Simulation summary

Ta(NH3)F*-to-Ta(NH2)(HF)* step on an ε-TaN(10-11) slab terminated by N atoms
functional: optB88-vdW//rev-vdW-DF2
remark: the same calculation in rev-vdW-DF2 missed its lab check
transition-state energy relative to the adsorbed reactant: 2.10 eV